[HSEsol] AlInSc2N4 (11-20) (space group #156), 6.9-Å-thick slab: electron affinity = 2.64 eV
[DFT (LDA)] Sn2SSe (space group #38), free-standing 2D crystal, thickness 1 layer (remark: doubtful): electron affinity = 3.63 eV
[DFT-PBE] AlGaAsSb (11-20) (space group #156), 6.3-Å-thick slab: electron affinity = 4.53 eV
[DFT-PBEsol] chalcopyrite-type zinc tin phosphide (110), 6.0-Å-thick slab: electron affinity = 5.09 eV; vs lab value: ZnSnP2 (chalcopyrite, I-42d): electron affinity 4.25 eV
[hybrid DFT (HSE06)] MoSSe, free-standing 2D crystal (remark: doubtful): electron affinity = 3.47 eV
[WC] HfLa2BaO6 (001) (space group #14), 17.4-Å-thick slab: electron affinity = 0.43 eV
[PBEsol+D3(BJ)] Hf2S3Se (space group #8), free-standing 2D crystal, layer count 2: electron affinity = 5.27 eV
[HSE06@PBE] cesium lead tribromide (100) (space group #140), 8.3-Å-thick slab: electron affinity = 3.26 eV
[LAK] lanthanum lutetium oxide (11-20) (space group #156), 7.5-Å-thick slab: electron affinity = 1.24 eV
[SCAN] NaBeAs (space group P63/mmc), (11-20) surface, 5.7 Å film: electron affinity = 3.07 eV
[DFT (r2SCAN)] perovskite barium zirconium sulfide (100), 3.5-Å-thick slab: electron affinity = 3.99 eV
[DFT-PBEsol] beta-NaFeO2-type zinc germanium nitride (010), 6.5-Å-thick slab: electron affinity = 4.49 eV
[HSE06@PBE] β-germanium(IV) nitride (0001), 4.6-Å-thick slab: electron affinity = 5.46 eV
[hybrid DFT (HSE06)] AlS, Ge substituting for Al in a sheet, 1 in 18 (remark: doubtful): electron affinity = 3.52 eV
[DFT-PBEsol] KSbS2 (001) (space group #15), 14.6-Å-thick slab: electron affinity = 3.53 eV
[PBE+D3] AlNO4 (space group I-4), (100) surface, 9.2 Å film: electron affinity = 4.58 eV